Simulation summary

Compound	System	Functional	Remark	Result
the reaction SiF(CH3)2* → SiFCH3* + CH3* on W(110)	-	rev-vdW-DF2	this method missed its lab check	forward barrier Ea,fwd, referenced to the adsorbed reactant 0.52 eV
the gas-phase dissociation CHF2OCH3⁻ (in loosely held pieces) → CHF2OCH2⁻ + H	parent molecule: difluoromethyl methyl ether	ωB97M-V//ωB97X-D3(BJ)	not checked against measurements; the ion is at best metastable	energy of dissociation at 0 K 3.37 eV
gas-phase DI channel e⁻ + IrOF2 → 2e⁻ + IrF2⁺ + O	-	CCSD(T)//ωB97X-D3(BJ)	not checked against measurements; some of this molecule's thresholds have a large triples correction	thermochemical threshold at 0 K 14.76 eV
α-PbO2-type TiO2 with 2 Ge substituted for Ti per 8 formula units	one quasi-random cell, stress-free, space group Pc	HSE06 on r²SCAN+rVV10 geometries	not checked against measurements; the α-PbO2-type cell's phonons weren't tested	calculated E_gap 3.98 eV
Cl/Si0.5Ge0.5(100)-(2×1) at a coverage of one Cl on each dimer atom	etch step (*Ge)SiCl3 → *GeCl + SiCl2(g) (SiCl2 leaving; once the site has reacted with 2 Cl2), at the Si that starts bonded to Cl at 2.07, Cl at 2.07, Cl at 2.08, Cl at 2.69 and Ge at 2.55 Å, whose 2.07 Å bond breaks, whose 2.55 Å bond breaks, 1.22 nm² cell	r²SCAN+rVV10	this method missed its lab check on barriers; includes the strain of a crowded layer; one random arrangement of the alloy	ΔE‡ 1.16 eV
gaseous Rh(OMe)	name: methoxorhodium	B2GP-PLYP-D3(BJ)//ωB97X-D3(BJ)	not checked against measurements; a ground state's spin is unsure	adiabatic electron affinity 0.97 eV
Cu2O(100) with 5.6 bridging OH per nm² (a model of copper's native oxide)	reaction OH* + Hacac → acac* + H2O (Hacac = acetylacetone (enol)), 1.43 nm² cell, gas at 10 Pa	transition-state theory on r²SCAN+rVV10	this method missed its lab check on sticking probabilities	lg(r_net / s⁻¹) per site, competing pathways excluded, T = 150 °C 1.4; lg(r_net / s⁻¹) per site, competing pathways excluded, T = 250 °C 1.0; lg(r_net / s⁻¹) per site, competing pathways excluded, T = 350 °C 0.8; lg(r_net / s⁻¹) per site, competing pathways excluded, T = 450 °C 0.6
monoclinic ZrO2, space group P21/c, doped with beryllium (3.12% of cation sites) and containing 1.56% compensating oxygen vacancies	cell and ions relaxed to zero stress, single Zr31BeO63 SQS cell	HSE06	not checked against measurements	smallest pseudocubic lattice constant 5.139 Å; intermediate pseudocubic lattice parameter 5.192 Å; length of the longest pseudocubic cell edge 5.323 Å
corundum (Al2O3)	germanium-vacancy pair (Ge_Al–V_O), charge 0, spin 1/2, about C1 symmetry, nucleus: O with 3 Al at 1.81 to 1.92 Å, 2.31 Å from the atom with the most spin	HSE06	-	isotropic hyperfine interaction with the oxygen-17 nucleus -32.9 MHz; electron–nuclear dipolar coupling constant T for ¹⁷O (A∥ = A_iso + 2T) -6.36 MHz; quadrupolar coupling constant χ of oxygen-17 2.72 MHz; EFG asymmetry (Vxx − Vyy)/Vzz 0.78; site spin magnetisation (Voronoi-cell integration) 0.041 electrons; PAW-sphere s spin population of the atom 0.004 electrons
fluorinated (-111) facet of m-ZrO2 carrying 18.0 F per square nanometre	reaction ZrH2* + F* + SiH4(g) → ZrH3* + SiH3F(g) at a top Zr atom (originally bonded to already come out onto the surface, 6.4 Å from its site, and has 6 F), with surface reconstruction, 1.33 nm² surface cell	RPBE//r²SCAN+rVV10	not checked against measurements; includes a rearrangement of the surface; the surface has many rebuilt forms, and lower ones may exist; the surface is metastable, as it has a lower form	ligand uptake energy (negative = exothermic) 0.37 eV
4H-SiC	carbon-fluorine pair (C_Si–F_C), 4H polytype, charge +3, on the Si site with 4 C at 1.88 to 1.89 Å and the C site with 4 Si at 1.88 to 1.90 Å, atom: C with 3 C at 1.52 to 1.53 Å, part of the defect	HSE06 ΔSCF on r²SCAN geometries	such values missed their lab check	ΔEB(C 1s) relative to the perfect-crystal C site average 4.63 eV
gaseous IrCp(N2)	name: (cyclopentadienyl)(dinitrogen)iridium	ωB97M-V without VV10//ωB97X-D3(BJ)	not checked against measurements	α_iso (static, electronic) 16.6 Å3
NiI2 on Ni/Si-terminated NiSi(111)	-	rev-vdW-DF2	this method missed its lab check on binding energies; some starts fell apart, so it may be short-lived	G_ads (harmonic), 10 Pa, 200 °C -2.91 eV; G_ads (harmonic), 10 Pa, 300 °C -2.64 eV; G_ads (harmonic), 10 Pa, 400 °C -2.37 eV
gas-phase ion-pair formation e⁻ + GeH3(tBu) → GeH2(tBu)⁺ + H⁻ + e⁻	-	PBE0-D3(BJ)//ωB97X-D3(BJ)	not checked against measurements	thermochemical threshold at 0 K 9.82 eV
the gas-phase ion-pair formation e⁻ + SiMeEt → SiEt⁺ + CH3⁻ + e⁻	-	r²SCAN-D4//ωB97X-D3(BJ)	not checked against measurements	thermochemical threshold at 0 K 9.91 eV
InGaZnO4 with an amorphous structure	In atom (bonded to 5 O; to 6 O without the defect; 3.70 Å from the defect) at interstitial H (charge -1; as a hydroxyl; nearest metals Ga at 2.2 Å, Zn at 2.3 Å, Ga at 2.7 Å, Ga at 2.7 Å and In at 3.0 Å)	r2SCAN	not checked against measurements; a learned potential made the glass; metals trap two of the electrons, and in HSE06 such forms are almost never as stable as charge +1; without the cell's charged background, about 0.2 eV higher per unit of positive charge; with the core hole its sign may differ	ΔEB(In 1s, initial state) with respect to the pristine-film In average 0.07 eV; initial-state chemical shift of the In 1s XPS binding energy from the same atom's defect-free value 0.15 eV
the reaction WOF4* + Si* → WOF3* + SiF* on Si-terminated tetragonal WSi2(112)	-	rev-vdW-DF2	-	W-F bond length in the transition state (breaking bond) 2.06 Å; TS F···Si distance (bond formation) 2.01 Å; magnitude of the imaginary vibrational wavenumber at the saddle point, slab kept rigid 116 cm^-1; net Bader charge of the adsorbate at the transition state -0.05 e; zero-point energy correction to the forward activation energy -0.02 eV
bare Ru(0001)	reaction HfCpCl3 → Hf(C5H5)Cl2* + Cl* (HfCpCl3 = trichloro(cyclopentadienyl)hafnium) at a full inhibitor layer of butanethiol (bound by BuSH → C4H9S* + ½ H2; 5.7 per nm²), less one molecule per cell,, 1.57 nm² cell	r²SCAN+rVV10	the inhibitors move aside, over an unknown barrier	Bader atomic charge of the Hf atom taking part in the reaction, at the transition state 2.06 e; Bader atomic charge of the Cl atom taking part in the reaction, at the transition state -0.55 e
α-cristobalite SiO2(101) with 4.9 Q³ silanols/nm²	Zr atom (in C8H26N4Zr; bonded to 4 N, and to 2 O of the surface) of reacted Zr(NMe2)4 (turned into C8H26N4Zr (with H2 from the slab, on O)), at a coverage of 0.61/nm²	r²SCAN ΔSCF on r²SCAN+rVV10 geometries	not checked against measurements; other products may be lower; less sure for a transition metal in a compound	core-level Zr 3d5/2 binding-energy shift (relative to Zr bonded to 4 N in gaseous Zr(NMe2)4) 1.72 eV; initial-state part of the Zr 3d5/2 shift (relative to Zr bonded to 4 N in gaseous Zr(NMe2)4) 2.18 eV; final-state (screening) part of the Zr 3d5/2 shift (relative to Zr bonded to 4 N in gaseous Zr(NMe2)4) -0.46 eV
threefold-coordinated N with a dangling bond (bonded to three Ga) near the Al2O3/GaN(0001) interface	1.1 Å into the GaN from interface 2, the N face, (000-1), of GaN against Al2O3, total charge 0, reaction: N• + H2 → N-H + H	LC-ωPBE	one path at one site in one model; the start was held apart, and is no minimum; the released atom ends up bonded, not free; not checked against measurements	reaction energy -0.88 eV
the reaction CH3C(O)CHCHCHCH* → CH3C(O)CHCHCHC* + H* on Rh(211)	-	optB88-vdW//rev-vdW-DF2	not checked against measurements	ΔEr (each adsorbed species calculated separately) -0.56 eV
the gas-phase oxidative addition MoCp(CO)(NO) + H2 → MoH2Cp(CO)(NO)	-	PBE0-D3(BJ)//ωB97X-D3(BJ) (ωB97X-V for some structures)	the same calculation in ωB97M-V missed its lab check on activation energies	transition-state enthalpy at 298 K (relative to the separated reactants, quintet path, step 2 of 2) 180.9 kJ/mol
metal-insulator-metal stack (monoclinic HfO2(001), Ti3AlC(001) electrodes)	La on Hf's site (2.8 Å into the monoclinic HfO2(001) from the electrode's outer plane; nearest its centre are La at 0.0 Å, O at 2.3 Å and O at 2.3 Å) in a stack	PBEsol on r²SCAN geometries	atoms' shifts narrowly missed their lab check; one small model of the interface; the stack's own moments are left out	defect-induced O 1s BE shift without final-state effects (one atom 2.3 Å from the defect center, lower signed value of the 2 site types there) -0.28 eV; initial-state contribution to the defect-induced O 1s binding-energy shift ΔEB of an individual atom 2.3 Å from the defect center (algebraically higher of 2 distinct shifts at that distance) -0.14 eV; defect-induced O 1s BE shift without final-state effects (one atom 2.4 Å from the defect center, lower signed value of the 2 site types there) -0.36 eV; initial-state contribution to the defect-induced O 1s binding-energy shift ΔEB of an individual atom 2.4 Å from the defect center (algebraically higher of 2 distinct shifts at that distance) -0.26 eV; defect-induced O 1s BE shift without final-state effects (mean of 2 atoms 2.5 Å from the defect center) -0.26 eV; initial-state shift in the 2p binding energy of one aluminum atom caused by the defect centered 3.3 Å away -0.16 eV
clean In2O3(111) surface of the bixbyite phase	top In atom (originally bonded to 5 O) carrying 1 CF3COO (the surface has 1 H on its O atoms), simulation cell with a 1.78 nm² cross-section parallel to the surface	r²SCAN+rVV10	a state may be metastable	Bader atomic charge of In 1.98 e; sum of the Bader charges of the ligands -0.79 e; outward movement of the In atom 0.11 Å; shortest bond distance from the In atom to the surface 2.10 Å; number of surface bonds retained by the In atom 5
beta-Si3N4	tantalum incorporated on the silicon sublattice, spin-polarized, total moment 0 μB at charge state -1 and 1 μB at charge state -2	r2SCAN	the spin is unsure; such values missed their lab check	PL FWHM (0 K, hole capture, initial charge -2) 0.50 eV
the gas-phase dissociative ionization e⁻ + BuPO3H2 → CH3CH2CH2CH2P(O)OH + OH⁺ + 2 e⁻	parent molecule: butylphosphonic acid	r²SCAN-D4//ωB97X-D3(BJ)	not checked against measurements	thermochemical threshold at 0 K 17.84 eV
oxygen vacancy near the a-Al2O3/a-InGa3Zn2O8 interface	mixed Ga/In/Zn coordination (1/1/1), 4.9 Å inside a-InGa3Zn2O8 from interface 1, EF at the top of the a-InGa3Zn2O8 valence band, μ set by molecular O2	r2SCAN	one site in one model; not checked against measurements	formation energy of the defect with charge q = +1 1.86 eV; formation energy of the defect with charge q = 0 3.68 eV
AlF + Cl channel of gas-phase AlFCl dissociation	-	PBE0-D3(BJ)//ωB97X-D3(BJ)	not checked against measurements	0 K bond dissociation energy 3.00 eV
amorphous InGaZnO4 with an amorphous SiO2 overlayer	O atom (bonded to 1 H at 1.00 Å, 1 Si at 1.68 Å and 1 Ga at 2.15 Å; bonded to the added H; 0.6 Å into the amorphous InGaZnO4 from the interface) at interstitial H (charge +1; at the interface) in a stack	r²SCAN ΔSCF on HSE06 geometries	atoms' shifts narrowly missed their lab check; one small model of the interface; includes a wider rearrangement of the stack	O 1s core-level shift with respect to the mean binding energy in the interior of a-InGaZnO4 without the defect 1.99 eV
wurtzite-structure Ga0.75Sc0.25N with 16.7% of its cation sites occupied by In	no applied stress, one quasirandom Ga28Sc12In8N48 supercell, lowest-energy route found for polarity inversion of 48 f.u., path unconstrained	LDA	not checked against measurements	barrier height for polarization switching 90.7 meV per formula unit
bulk solid CdCl2	layered structure, space group R-3m, 1 formula unit per primitive cell	PBE0-D4//rev-vdW-DF2	the same calculation in rev-vdW-DF2 missed its lab check on differences between like compounds; melting and decomposition are ignored	log10 of the 25 °C saturation vapor pressure in Pa -16.7; log10 of the 400 °C saturation vapor pressure in Pa 0.1; log10 of the 450 °C saturation vapor pressure in Pa 1.0; log10 of the 500 °C saturation vapor pressure in Pa 1.8; solid–vapour equilibrium temperature at 1 Torr 795 K
gaseous hafnium tetraiodide (HfI4)	Hf atom (bonded to 4 I), isolated-molecule calculation	PBEsol ΔSCF on r²SCAN+rVV10 geometries	its lab check passed, but lacked some of these elements; its calibration, in a metal, may not carry over; less sure for a transition metal in a compound	Hf 4f7/2 core ionization energy (vacuum-level reference, calibrated using one measured peak) 22.96 eV